Calculated properties

compound; space group; system; theory; remark; result
WMoSTe3; Imm2; -; SCAN; -; hole mass (harmonic mean over directions) 0.596 m_e
Mo2Te3S; Cm; P substituting for Te (site 3 of 6), 16.7% P; r2SCAN+rVV10; -; "lattice constant a 27.38 Å; lattice constant b 3.421 Å; lattice constant c 5.922 Å; mean distance from the doped site to its 3 nearest neighbours 2.408 Å; change in volume per atom -5.576 %"
GaAl4; -; (001) film, about 12 Å thick ({311} on the underlying cubic axes); DFT (PBEsol); -; "lattice constant a 2.859 Å; lattice constant b 9.503 Å; mean distance to the nearest neighbour 2.743 Å; height between the outermost atoms 10.68 Å"
PdFe; R-3m; (11-20) surface, 6.8 Å film; EAM (force field); -; surface energy 1.8 J/m²
PbGe; F-43m; neutral H interstitial (H_i), 32-atom simulation cell; r2SCAN meta-GGA; doubtful: the k-mesh, or the interpolation on it, may be too coarse; density of states within about 0.4 eV of the Fermi level 0.149 states/eV per atom
Ag2InSn; P21/m; -; PET-OMat-S (machine-learned potential); doubtful: it relaxed to a cell whose proportions differ from the given one's by over 8%; "shear modulus (Hill average) 8.35 GPa; Young's modulus (Hill average) 23.85 GPa; Poisson's ratio (Hill average) 0.427; longitudinal speed of sound in a polycrystal 2.793 km/s; transverse speed of sound in a polycrystal 0.995 km/s; elastic Debye temperature 119.9 K"
(100) SnGe2 surface; C2/m; d_slab = 6.3 Å, hydrogen termination; DFT (PBEsol); -; ionization potential 4.6 eV
WMoSe4; Pmmn; sheet, 3-layer slab; PBE+D3(BJ); -; electron affinity 3.9 eV